Simulation summary

PET-MAD-S 1.6 (machine-learned potential) predicts that Zn4Te3Se in P-43m has a B0 of 49 GPa.

DFT-r2SCAN gives cubic SrCu5 in F-43m, #216 (using the SrAu5 cell parameters) a wavenumber of the lowest-lying optical phonon at the Brillouin zone centre (negative if imaginary) of -66.29 cm⁻¹.

PET-OMat-S (machine-learned potential) gives hexagonal Nb4B2SnS in P-6m2, #187 (remark: without LO-TO splitting) a highest optical phonon frequency at Γ of 636 cm⁻¹.

DFT-r2SCAN predicts that monoclinic ordered Cs0.2K0.8F in C2/m, #12 has a mean electronic dielectric constant ε∞ of 2.030 and a n_avg (long-wavelength limit, mean over directions) of 1.425.

SOGGA11 predicts that tetragonal TiZr2Si2 in P4/mbm, #127 has a formation energy of -0.8 eV atom⁻¹.

DFT-PBEsol gives tetragonal Ti3Rh2Pd in P4/mmm, #123 (remark: without LO-TO splitting) a highest optical phonon frequency at Γ of 280 cm⁻¹.

DFT-r2SCAN predicts that trigonal Mg3P2 in P-3m1, #164 has an electron band mass of 0.34 m_e.

DFT-r2SCAN predicts that CuLuSe2 in P3m1 (on the lattice of CuGaSe2) has a wavenumber of the lowest-lying optical phonon at the Brillouin zone centre (negative if imaginary) of 46.38 cm⁻¹.

vdW-DF-cx gives tetragonal ZrAgIn2 in P4/mmm, #123 (remark: doubtful: it includes the strain energy of another functional's geometry) a formation energy of -0.3 eV atom⁻¹.

optB88-vdW gives monoclinic CdPbSe2 in C2/m, #12 (remark: doubtful: it includes the strain energy of another functional's geometry) a formation energy referenced to the Fm-3m phases of PbSe and CdSe of 7.591 meV atom⁻¹.

DFT (LDA) predicts that tetragonal YIn2AlN4 in I-4, #82 has a wavenumber of the lowest-lying optical phonon at the Brillouin zone centre (negative if imaginary) of 135.1 cm⁻¹.

DFT-r2SCAN predicts that orthorhombic CuCrO2 in Cmcm, #63 (+3% [100] uniaxial strain, lateral dimensions fixed) has a net magnetic moment μ of 0.0 μB per atom.

r²SCAN+D3(BJ)+SOC predicts that Hg2Ag3 in C2/m (remark: doubtful: it includes the strain energy of another functional's geometry) has a formation energy of 0.0 eV atom⁻¹.

DFT-HSE06 gives Ga2B5N6P in R3m (remark: doubtful) a calculated bandgap of 0.5 eV.

DFT-HSE06 gives rhombohedral Hf3Al2B4 in R32, #155 (uniaxial strain ∥ [1-100]: +1.6%) a calculated bandgap of 0.0 eV.

DFT-HSE06 predicts that BaIrSiO6 in P312 has a B0 of 118 GPa.